Relaxed structures from a DFT study of the reaction Ni(CH2CHCH2)(Cp)* → Ni(cyclo[CCHCHCHCH])(CH2CHCH2)* + H* on Ni-terminated δ-Ni2Si(100) (axes b < a < c) precovered with 5.7 CH3 per nm²

They can include metastable forms and reference structures, such as a clean host or a free molecule. Learned potentials proposed many of the starting structures, and made any amorphous part.

A slab (C6H18Ni48Si24), relaxed in rev-vdW-DF2 with the first 32 atoms held:
96
Lattice="10.2355 0 0 -0.551 10.2207 0 0 0 27.5" pbc="T T F"
Ni 0.311 1.679 6
Ni 7.85 4.234 6
Ni 5.154 6.789 6
Ni 2.457 9.344 6
Ni 4.737 0.949 6.646
Ni 2.041 3.504 6.646
Ni 9.58 6.059 6.646
Ni 6.883 8.614 6.646
Si 9.008 0.055 6.872
Si 6.311 2.61 6.872
Si 3.615 5.165 6.872
Si 0.918 7.72 6.872
Si 2.542 1.332 7.232
Si -0.155 3.887 7.232
Si 7.384 6.443 7.232
Si 4.687 8.998 7.232
Ni 8.507 2.226 7.459
Ni 5.81 4.782 7.459
Ni 3.114 7.337 7.459
Ni 0.417 9.892 7.459
Ni 6.777 0.401 8.104
Ni 4.081 2.956 8.104
Ni 1.384 5.511 8.104
Ni 8.923 8.067 8.104
Ni 0.762 2.154 8.508
Ni 8.3 4.709 8.508
Ni 5.604 7.264 8.508
Ni 2.907 9.819 8.508
Ni 9.268 0.329 9.154
Ni 6.571 2.884 9.154
Ni 3.874 5.439 9.154
Ni 1.178 7.994 9.154
Si 2.298 3.764 9.343
Si 9.825 6.33 9.343
Si 4.988 1.216 9.367
Si 7.136 8.879 9.367
Si 8.739 2.472 9.767
Si 6.05 5.03 9.792
Si 3.34 7.575 9.79
Si 0.652 10.145 9.792
Ni 0.089 4.144 9.943
Ni 4.918 9.241 9.946
Ni 2.781 1.577 9.982
Ni 7.615 6.694 9.982
Ni 7.17 0.816 10.509
Ni 4.523 3.388 10.558
Ni 1.806 5.957 10.571
Ni 9.331 8.532 10.558
Ni 0.362 1.743 11.019
Ni 7.912 4.288 11.019
Ni 5.2 6.875 10.983
Ni 2.54 9.395 10.983
Ni 4.707 0.93 11.626
Ni 2.015 3.465 11.574
Ni 9.542 6.032 11.574
Ni 6.866 8.583 11.626
Ni 8.482 2.2 12.142
Si 3.541 5.094 12.091
Si 0.851 7.643 12.091
Si 8.971 -0.001 12.196
Si 6.258 2.57 12.196
Ni 5.778 4.791 12.196
Ni 0.428 9.86 12.196
Si -0.186 3.854 12.349
Ni 3.084 7.306 12.268
Si 2.561 1.352 12.41
Si 7.403 6.463 12.41
Si 4.698 9.009 12.364
Ni 6.808 0.434 12.854
Ni 1.362 5.488 12.911
Ni 4.082 2.991 12.96
Ni 8.957 8.07 12.96
C 1.814 0.627 14.056
H 5.862 4.948 14.072
C 6.719 5.678 14.056
H 3.264 7.495 14.109
C 4.047 8.322 14.068
H 0.58 9.953 14.072
C 0.211 4.274 14.25
H 1.25 1.43 14.55
H 0.97 5.075 14.583
H 7.551 5.158 14.55
H 4.906 7.92 14.622
H 3.599 9.158 14.622
H 2.675 0.337 14.675
H 0.576 3.352 14.722
H 9.507 4.588 14.722
H 6.383 6.522 14.675
C 3.96 2.939 14.907
C 8.912 7.945 14.907
H 2.922 3.1 15.235
H 9.129 6.918 15.235
H 4.315 1.966 15.279
H 4.595 3.735 15.326
H 7.922 8.247 15.279
H 9.673 8.623 15.326
